DFT results

Calculations on hexagonal tungsten carbide (partner: Ni(001), face: (0 0 1)) with DFT (r2SCAN) yield a work of adhesion at the interface with Ni(001) calculated with the r2SCAN functional of 5.84 J/m^2 and a W_ad/W_coh with Ni(001) (r2SCAN) of 1.14.